Formula  System  Functional  Remark  Result
gaseous WO2F  name: fluorodioxotungsten  binary-encounter-Bethe (BEB) theory on G0W0 levels//ωB97X-D3(BJ)  not checked against measurements  maximum total electron ionization cross section σ_max 8.56 Å²; energy of the electron-impact ionisation cross-section maximum 96 eV
gaseous HfOF  name: fluorooxohafnium  binary-encounter-Bethe (BEB) theory on G0W0 levels//ωB97X-D3(BJ)  not checked against measurements  maximum total electron ionization cross section σ_max 7.72 Å²; energy of the electron-impact ionisation cross-section maximum 83 eV
gaseous BCl2(NEtMe)  name: dichloro(ethylmethylamino)borane  binary-encounter-Bethe (BEB) theory on Hartree-Fock orbitals with an ωB97M-V threshold  this method missed its lab check  maximum total electron ionization cross section σ_max 17.4 Å²
gaseous GeMe3(iPr)  name: isopropyltrimethylgermane  binary-encounter-Bethe (BEB) theory on Hartree-Fock orbitals with an ωB97M-V threshold  this method missed its lab check  maximum total electron ionization cross section σ_max 20.4 Å²
gaseous C2F5I  name: pentafluoroiodoethane  binary-encounter-Bethe (BEB) theory on Hartree-Fock orbitals with an ωB97M-V threshold  this method missed its lab check  maximum total electron ionization cross section σ_max 11.5 Å²
gaseous GeEt3  name: triethylgermanium  binary-encounter-Bethe (BEB) theory on G0W0 levels//ωB97X-D3(BJ)  this method missed its lab check  maximum total electron ionization cross section σ_max 22.8 Å²
gaseous SiBr(NMe2)3  name: bromotris(dimethylamino)silane  binary-encounter-Bethe (BEB) theory on Hartree-Fock orbitals with an ωB97M-V threshold  this method missed its lab check  maximum total electron ionization cross section σ_max 29.8 Å²
gaseous SiCl2(NH3)  name: amminedichlorosilicon  binary-encounter-Bethe (BEB) theory on Hartree-Fock orbitals with an ωB97M-V threshold  this method missed its lab check  maximum total electron ionization cross section σ_max 12.8 Å²
gaseous RhOI  name: iodooxorhodium  binary-encounter-Bethe (BEB) theory on G0W0 levels//ωB97X-D3(BJ)  not checked against measurements  maximum total electron ionization cross section σ_max 12.5 Å²; energy of the electron-impact ionisation cross-section maximum 70 eV
gaseous SeO(OH)2  name: dihydroxooxoselenium  binary-encounter-Bethe (BEB) theory on Hartree-Fock orbitals with an ωB97M-V threshold  this method missed its lab check  maximum total electron ionization cross section σ_max 7.71 Å²
gaseous SiCl2(OH2)  name: aquadichlorosilicon  binary-encounter-Bethe (BEB) theory on Hartree-Fock orbitals with an ωB97M-V threshold  this method missed its lab check  maximum total electron ionization cross section σ_max 11.6 Å²
gaseous Nb(SiMe3)F4  name: tetrafluoro(trimethylsilyl)niobium  binary-encounter-Bethe (BEB) theory on Hartree-Fock orbitals with an ωB97M-V threshold  not checked against measurements  maximum total electron ionization cross section σ_max 18.1 Å²; energy of the electron-impact ionisation cross-section maximum 90 eV